Simulation summary

Formula; Symmetry; Method; Remark; ω_max(Γ) [cm^-1]
NiPd4Mg5; #123; MACE-MPA-0 (machine-learned potential); "doubtful: it relaxed to a cell whose proportions differ from the given one's by over 8%; without LO-TO splitting"; 289
Ti2ZnO; Cmcm; PBEsol; without LO-TO splitting; 542
SrAu2Ga; P63/mmc; PBEsol; without LO-TO splitting; 168
Ag2Au6Ge; #65; PET-OMat-S (machine-learned potential); without LO-TO splitting; 149